Computed values

r2SCAN meta-GGA gives the strontium nitride SrN2 in C2/c a rigidity modulus of 38 GPa and a Young modulus of 96 GPa. r2SCAN+rVV10 gives MgCN2 in P63/mmc a rigidity modulus of 26 GPa and a Young modulus of 73 GPa. r2SCAN+U gives the manganese iron rhenium fluoride Mn2FeRe2F15 in Cc a rigidity modulus of 22 GPa and a Young modulus of 49 GPa. r2SCAN+rVV10 gives BaCu2S2 in Pnma a rigidity modulus of 38 GPa and a Young modulus of 98 GPa. r2SCAN meta-GGA gives intermetallic DyPtAu in Cmcm a rigidity modulus of 38 GPa and a Young modulus of 103 GPa. r2SCAN+D4 predicts that Lu2SiBr2 in P-3m1 has a rigidity modulus of 16 GPa and a Young modulus of 41 GPa. r2SCAN meta-GGA predicts that K3Na2Sr3Nb4Mo4O24 in P-43m has a rigidity modulus of 108 GPa and a Young modulus of 274 GPa. r2SCAN+D4 predicts that C26H26O2N10S14 in P-1 has a rigidity modulus of 3 GPa and a Young modulus of 9 GPa. r2SCAN meta-GGA gives intermetallic YSn2 in Cmcm a rigidity modulus of 40 GPa and a Young modulus of 100 GPa. r2SCAN+U gives the yttrium copper ruthenium oxide YCu3Ru4O12 in Im-3 a rigidity modulus of 91 GPa and a Young modulus of 241 GPa. r2SCAN+U gives the lanthanum copper oxide La4Cu4O9 in Pmm2 a rigidity modulus of 31 GPa and a Young modulus of 85 GPa. r2SCAN+U gives Ni3InIO8 in P-1 a rigidity modulus of 40 GPa and a Young modulus of 103 GPa. r2SCAN meta-GGA predicts that the sodium magnesium fluoride Na2Mg3F8 in C2/m has a rigidity modulus of 25 GPa and a Young modulus of 65 GPa. r2SCAN meta-GGA gives B2 VMn (NM calculation) a rigidity modulus of 138 GPa and a Young modulus of 353 GPa. r2SCAN meta-GGA predicts that intermetallic ScFeAl2 in Cmcm has a rigidity modulus of 48 GPa and a Young modulus of 124 GPa. r2SCAN+U predicts that Ca3Mg2Fe(CO3)6 in P-1 has a rigidity modulus of 42 GPa and a Young modulus of 111 GPa. r2SCAN meta-GGA predicts that the tantalum iridium boride TaIrB in Pnma has a rigidity modulus of 157 GPa and a Young modulus of 404 GPa. r2SCAN meta-GGA gives Tl3Ba3HfIrTa4O18 in P-3m1 a rigidity modulus of 106 GPa and a Young modulus of 267 GPa. r2SCAN meta-GGA predicts that the scandium titanium nitride Sc8Ti10N21 in C2/m has a rigidity modulus of 148 GPa and a Young modulus of 358 GPa. r2SCAN+rVV10 gives the gallium oxide GaO in Pbca a rigidity modulus of 49 GPa and a Young modulus of 121 GPa. r2SCAN+rVV10 predicts that CdZnB2As4 in I-42m has a rigidity modulus of 48 GPa and a Young modulus of 122 GPa. r2SCAN meta-GGA gives AgGaGe2As4 in I-4 a rigidity modulus of 35 GPa and a Young modulus of 90 GPa. r2SCAN meta-GGA gives chrysoberyl (BeAl2O4) a rigidity modulus of 165 GPa and a Young modulus of 402 GPa. Experimentally, it has a shear modulus of 160 GPa (chrysoberyl, single crystal, 298 K, isotropic average) and a Young's modulus of 446 GPa. r2SCAN meta-GGA predicts that MgNiH3 in Pm-3m has a rigidity modulus of 47 GPa and a Young modulus of 125 GPa. r2SCAN+rVV10 gives ScPS4 in P-1 a rigidity modulus of 15 GPa and a Young modulus of 37 GPa. r2SCAN meta-GGA predicts that NaAgSn2F10·2H2O in P1 has a rigidity modulus of 11 GPa and a Young modulus of 29 GPa. r2SCAN+U predicts that the lithium cobalt chromium oxide Li2CoCrO4 in R-3m has a rigidity modulus of 96 GPa and a Young modulus of 237 GPa. r2SCAN+U predicts that CuSiO3 in Pnma has a rigidity modulus of 40 GPa and a Young modulus of 95 GPa. r2SCAN meta-GGA predicts that the magnesium niobium nitride Mg2NbN3 in Cmme has a rigidity modulus of 78 GPa and a Young modulus of 201 GPa. r2SCAN meta-GGA predicts that Ca2Fe4Si3As in Amm2 has a rigidity modulus of 63 GPa and a Young modulus of 152 GPa. r2SCAN+U predicts that the manganese vanadium oxide MnV4O5 in Cmcm has a rigidity modulus of 91 GPa and a Young modulus of 234 GPa. r2SCAN meta-GGA gives intermetallic Co5Cu3Be6 in P4/mmm a rigidity modulus of 112 GPa and a Young modulus of 279 GPa.